First-principles data

| Formula | Case | Theory | Remark | D_0 [eV] |
|---|---|---|---|---|
| gas-phase dissociation Ge(OMe) → Ge + OCH3 | - | PBE0-D3(BJ)//ωB97X-D3(BJ) | not checked against measurements; an atom's spin-orbit lowering may be too small | 3.54 |
| dissociation of gaseous LuH into Lu and H atoms | - | B2GP-PLYP-D3(BJ)//ωB97X-D3(BJ) | not checked against measurements; includes a large, rough spin-orbit shift; an atom's spin-orbit lowering may be too small | 3.07 |
| the gas-phase dissociation SnCl3(OCH2CF3) → SnCl2(OCH2CF3) + Cl | - | B2GP-PLYP-D3(BJ)//ωB97X-D3(BJ) | not checked against measurements | 3.48 |
| Co(CO)(NO)(PH₃)(g) dissociating to Co(NO)(PH₃)(g) and CO(g) | - | PBE0-D3(BJ)//ωB97X-D3(BJ) | not checked against measurements | 1.64 |
| gas-phase dissociation MoO2Me → MoO2 + CH3 | - | CCSD(T)//ωB97X-D3(BJ) | not checked against measurements; some of this molecule's thresholds have a large triples correction | 3.02 |
| Fe(CO)₂(NO)(g) dissociating to Fe(CO)₂(g) and NO(g) | - | ωB97M-V//ωB97X-D3(BJ) | not checked against measurements; the double hybrid and the other functionals disagree; spin-contaminated | 1.93 |
| reaction SiHFCl(g) → SiFCl(g) + H(g) | - | PBE0-D3(BJ)//ωB97X-D3(BJ) | not checked against measurements | 1.95 |
| gas-phase dissociation AlH(vinyl) → Al(vinyl) + H | - | B2GP-PLYP-D3(BJ)//ωB97X-D3(BJ) | not checked against measurements | 1.94 |
| reaction InFCl(g) → InF(g) + Cl(g) | - | PBE0-D3(BJ)//ωB97X-D3(BJ) | not checked against measurements | 1.80 |
| gas-phase dissociation HfCl2(OMe)2 → HfCl(OMe)2 + Cl | - | B2GP-PLYP-D3(BJ)//ωB97X-D3(BJ) | not checked against measurements | 5.36 |
| gas-phase dissociation ReMe3 → ReMe2 + CH3 | - | B2GP-PLYP-D3(BJ)//ωB97X-D3(BJ) | not checked against measurements | 2.62 |
| the gas-phase dissociation MoCp2(NH2)2 → MoCp2(NH2) + NH2 | - | ωB97M-V//ωB97X-D3(BJ) | not checked against measurements | 1.98 |
| gas-phase dissociation Si(CH2SiMe3)(OMe)3 → Si(OMe)3 + CH2SiMe3 | - | PBE0-D3(BJ)//ωB97X-D3(BJ) | not checked against measurements | 4.06 |
| reaction TaOF(g) → TaF(g) + O(g) | - | ωB97M-V//ωB97X-D3(BJ) | not checked against measurements; spin-contaminated | 7.67 |
| reaction GeF₂(NH₂)(g) → GeF(NH₂)(g) + F(g) | - | r2SCAN-D4//ωB97X-D3(BJ) | not checked against measurements | 3.32 |
| the gas-phase dissociation HNEtMe → C2H5 + NHMe | parent molecule: ethylmethylamine | CCSD(T)//ωB97X-D3(BJ) | not checked against measurements | 3.46 |
| Nb(OH)₂(g) dissociating to Nb(OH)(g) and OH(g) | - | ωB97M-V//ωB97X-D3(BJ) | not checked against measurements | 5.51 |
| BH(AsH₃)(g) dissociating to BH(g) and AsH₃(g) | - | r2SCAN-D4//ωB97X-D3(BJ) | not checked against measurements; a ground state's spin is unsure; a species has a lower, rearranged form; the neutral has a lower form | 1.04 |
| gas-phase dissociation ScCl3(OMe2) → ScCl3 + Me2O | - | B2GP-PLYP-D3(BJ)//ωB97X-D3(BJ) | not checked against measurements | 1.60 |
| reaction RuClBr₃(g) → RuBr₃(g) + Cl(g) | - | CCSD(T)//ωB97X-D3(BJ) | not checked against measurements; some of this molecule's thresholds have a large triples correction | 2.50 |
| reaction SbH₂Cl(g) → SbH₂(g) + Cl(g) | - | PBE0-D3(BJ)//ωB97X-D3(BJ) | not checked against measurements | 3.21 |
| gas-phase dissociation GaCl2(dmp) → GaCl2 + dmp | dmp: 3-dimethylaminopropyl | ωB97M-V//ωB97X-D3(BJ) | not checked against measurements | 4.18 |
| SiCl₂(C₂H₄)(g) dissociating to SiCl₂(g) and C₂H₄(g) | - | PBE0-D3(BJ)//ωB97X-D3(BJ) | not checked against measurements | 1.16 |
| the gas-phase dissociation Mo(CNMe) → Mo + CNMe | CNMe: methyl isocyanide | PBE0-D3(BJ)//ωB97X-D3(BJ) | not checked against measurements; a ground state's spin is unsure | 0.80 |
| gas-phase dissociation Zr(NEt2) → Zr + NEt2 | - | CCSD(T)//ωB97X-D3(BJ) | not checked against measurements; a ground state's spin is unsure; an atom's spin-orbit lowering may be too small | 3.60 |
| reaction CoCl(CO)(g) → Co(CO)(g) + Cl(g) | - | PBE0-D3(BJ)//ωB97X-D3(BJ) | not checked against measurements | 4.74 |
| gas-phase dissociation BH2(NMe3) → BH2 + NMe3 | - | B2GP-PLYP-D3(BJ)//ωB97X-D3(BJ) | not checked against measurements | 1.62 |
| gas-phase dissociation SiMe(OEt)3 → Si(OEt)3 + CH3 | - | B2GP-PLYP-D3(BJ)//ωB97X-D3(BJ) | not checked against measurements | 4.05 |
| the gas-phase dissociation SnCl3(NMe2) → SnCl3 + NMe2 | - | PBE0-D3(BJ)//ωB97X-D3(BJ) | not checked against measurements | 2.33 |
| reaction RuHCl(g) → RuH(g) + Cl(g) | - | ωB97M-V//ωB97X-D3(BJ) | not checked against measurements; a ground state's spin is unsure | 3.46 |
| gas-phase dissociation MnMe2 → MnMe + CH3 | - | ωB97M-V//ωB97X-D3(BJ) | not checked against measurements; a ground state's spin is unsure | 2.83 |
| gas-phase dissociation MoO2Cl(OMe) → MoOCl(OMe) + O | - | CCSD(T)//ωB97X-D3(BJ) | not checked against measurements; some of this molecule's thresholds have a large triples correction | 6.43 |